{"formula": "Zr₁₀Al₉C₁₆", "sg": "P6₃mc", "xc": "Meep, on r2SCAN", "wire-grid extinction ratio at 248 nm [dB]": 62.5, "wire-grid transmittance at 248 nm [%]": 41}
{"formula": "Mn₅Ti₃Ge₂O₂₀", "sg": "P2/c", "xc": "Meep, on r2SCAN+U with the gap of HSE06", "wire-grid extinction ratio at 248 nm [dB]": 44.6, "wire-grid transmittance at 248 nm [%]": 37}
{"formula": "BaTa₃Nb₅O₁₄", "sg": "Pmc2₁", "xc": "Meep, on r2SCAN with the gap of HSE06", "wire-grid extinction ratio at 248 nm [dB]": 16.6, "wire-grid transmittance at 248 nm [%]": 57}
{"formula": "Ba₂Ta₆Nb₉O₃₂", "sg": "R-3", "case": "gap: HSE06, wavelength: 248, period: 100, width: 30, height: 150", "xc": "Meep, on r2SCAN", "wire-grid extinction ratio at 248 nm [dB]": 38.8, "wire-grid transmittance at 248 nm [%]": 41}
{"formula": "SrAg₂SiSe₄", "sg": "Ama2", "xc": "Meep, on r2SCAN with the gap of HSE06", "wire-grid extinction ratio at 248 nm [dB]": 58.9, "wire-grid transmittance at 248 nm [%]": 41}
{"formula": "Ti4V3SbO18", "sg": "P1", "case": "gap: HSE06, wavelength: 248, period: 100, width: 30, height: 150", "xc": "Meep, on r2SCAN with the gap of HSE06", "wire-grid extinction ratio at 248 nm [dB]": 47.4, "wire-grid transmittance at 248 nm [%]": 39}
{"formula": "ScInMoO₆", "sg": "Pbcn", "case": "gap: HSE06, wavelength: 248, period: 100, width: 30, height: 150", "xc": "Meep, on r2SCAN with the gap of HSE06", "wire-grid extinction ratio at 248 nm [dB]": 47.5, "wire-grid transmittance at 248 nm [%]": 42}
{"formula": "PtPHSe", "sg": "Pc", "xc": "Meep, on r2SCAN with the gap of HSE06", "wire-grid extinction ratio at 248 nm [dB]": 42.8, "wire-grid transmittance at 248 nm [%]": 40}
{"formula": "PbAl₂Te₄", "sg": "I422", "xc": "Meep, on r2SCAN+rVV10 with the gap of HSE06", "wire-grid extinction ratio at 248 nm [dB]": 35.3, "wire-grid transmittance at 248 nm [%]": 44}
{"formula": "Ag₂CdGeO₄", "sg": "I-4", "xc": "Meep, on r2SCAN", "wire-grid extinction ratio at 248 nm [dB]": 12.5, "wire-grid transmittance at 248 nm [%]": 60}
{"formula": "Ba₂SrOs₃Ir₃B₆", "sg": "I-4m2", "xc": "Meep, on r2SCAN", "wire-grid extinction ratio at 248 nm [dB]": 55.2, "wire-grid transmittance at 248 nm [%]": 41}
{"formula": "Re₃H", "sg": "R-3c", "xc": "Meep, on r2SCAN", "wire-grid extinction ratio at 248 nm [dB]": 35.7, "wire-grid transmittance at 248 nm [%]": 54}
{"formula": "TlSbO₂", "sg": "Pbcm", "case": "gap: G0W0, wavelength: 248, period: 100, width: 30, height: 150", "xc": "Meep, on r2SCAN with the gap of G₀W₀@r2SCAN", "wire-grid extinction ratio at 248 nm [dB]": 24.6, "wire-grid transmittance at 248 nm [%]": 40}
{"formula": "NaSiB₃", "sg": "R-3m", "xc": "Meep, on r2SCAN with the gap of HSE06", "wire-grid extinction ratio at 248 nm [dB]": 41.5, "wire-grid transmittance at 248 nm [%]": 20}
{"formula": "TlBa₂PbTi₂Nb₂O₁₂", "sg": "P-4m2", "xc": "Meep, on r2SCAN", "wire-grid extinction ratio at 248 nm [dB]": 47.0, "wire-grid transmittance at 248 nm [%]": 41}
{"formula": "SrLa₂Se₂S₂", "sg": "I2₁2₁2₁", "xc": "Meep, on r2SCAN with the gap of HSE06", "remark": "a lower bound", "wire-grid extinction ratio at 248 nm [dB]": 66.1}
{"formula": "Re₃Ru₂OsB₉", "sg": "P6₃mc", "xc": "Meep, on r2SCAN", "wire-grid extinction ratio at 248 nm [dB]": 39.4, "wire-grid transmittance at 248 nm [%]": 41}
{"formula": "bismuth pyrotitanate", "sg": "I-42d", "xc": "Meep, on r2SCAN with the gap of HSE06", "wire-grid extinction ratio at 248 nm [dB]": 45.4, "wire-grid transmittance at 248 nm [%]": 37}
{"formula": "Ag2BeSiSe4", "sg": "I-4", "case": "gap: HSE06, wavelength: 248, period: 100, width: 30, height: 150", "xc": "Meep, on r2SCAN with the gap of HSE06", "wire-grid extinction ratio at 248 nm [dB]": 43.2, "wire-grid transmittance at 248 nm [%]": 38}
{"formula": "plumbous oxide", "sg": "Ibam", "xc": "Meep, on r2SCAN with the gap of HSE06", "wire-grid extinction ratio at 248 nm [dB]": 44.9, "wire-grid transmittance at 248 nm [%]": 41}
{"formula": "quadruple perovskite calcium copper titanium oxide", "xc": "Meep, on r2SCAN+U with the gap of HSE06", "wire-grid extinction ratio at 248 nm [dB]": 31.8, "wire-grid transmittance at 248 nm [%]": 43}
{"formula": "Hf4Pd3Se", "sg": "Im-3m", "case": "gap: HSE06, wavelength: 248, period: 100, width: 30, height: 150", "xc": "Meep, on PBEsol", "wire-grid extinction ratio at 248 nm [dB]": 33.2, "wire-grid transmittance at 248 nm [%]": 47}
{"formula": "CsRbCd2MnTe4", "sg": "Ima2", "xc": "Meep, on r2SCAN+rVV10 with the gap of HSE06", "wire-grid extinction ratio at 248 nm [dB]": 36.8, "wire-grid transmittance at 248 nm [%]": 44}
{"formula": "SrLaYSe₄", "sg": "I2₁2₁2₁", "xc": "Meep, on r2SCAN with the gap of HSE06", "wire-grid extinction ratio at 248 nm [dB]": 44.9, "wire-grid transmittance at 248 nm [%]": 40}
{"formula": "MgRh3Al2", "sg": "P4/mmm", "xc": "Meep, on r2SCAN", "wire-grid extinction ratio at 248 nm [dB]": 18.9, "wire-grid transmittance at 248 nm [%]": 45}
{"formula": "Au₃Si₄P₄H", "sg": "P6₃mc", "xc": "Meep, on r2SCAN with the gap of HSE06", "wire-grid extinction ratio at 248 nm [dB]": 39.3, "wire-grid transmittance at 248 nm [%]": 42}
{"formula": "delafossite CuCoO₂", "sg": "R-3m", "case": "gap: HSE06, wavelength: 248, period: 100, width: 30, height: 150", "xc": "an index that was given by hand", "remark": "a lower bound, with an index that was given by hand", "wire-grid extinction ratio at 248 nm [dB]": 66.1}
{"formula": "PbLaBi₃Nb₂O₁₁Te", "sg": "P2₁", "xc": "Meep, on r2SCAN with the gap of HSE06", "wire-grid extinction ratio at 248 nm [dB]": 61.4, "wire-grid transmittance at 248 nm [%]": 41}
{"formula": "Bi₄GeO₇Te", "sg": "Pmc2₁", "xc": "Meep, on r2SCAN with the gap of HSE06", "wire-grid extinction ratio at 248 nm [dB]": 36.7, "wire-grid transmittance at 248 nm [%]": 43}
{"formula": "ReRuOsB₆", "sg": "Pmn2₁", "xc": "Meep, on r2SCAN", "wire-grid extinction ratio at 248 nm [dB]": 40.3, "wire-grid transmittance at 248 nm [%]": 40}
{"formula": "ZrTa₃NbN₆", "sg": "P6₃22", "xc": "Meep, on r2SCAN", "wire-grid extinction ratio at 248 nm [dB]": 39.6, "wire-grid transmittance at 248 nm [%]": 43}
{"formula": "Sb2Se", "sg": "P-3m1", "xc": "Meep, on r2SCAN+rVV10", "wire-grid extinction ratio at 248 nm [dB]": 20.0, "wire-grid transmittance at 248 nm [%]": 50}